{"compound": "MgZnO2 (Pmc21) with 6.25% of the Mg sites occupied by Mo (1.3×10²¹ cm⁻³)", "system": "ordered alloy, periodic array of neutral dopants, at the undoped r2SCAN lattice, site symmetry 1", "method": "r²SCAN", "remark": "not checked against measurements; another form is close in energy, and other methods may prefer it", "mean nearest-neighbor distance of Mo [Å]": 2.051, "shortest nearest-neighbor distance of Mo [Å]": 1.994, "longest nearest-neighbor distance of Mo [Å]": 2.092, "displacement of Mo from the lattice site [Å]": 0.35, "magnetic moment per dopant [μB]": 3.02, "mean nearest-neighbor distance of the replaced atom in the undoped host [Å]": 1.964}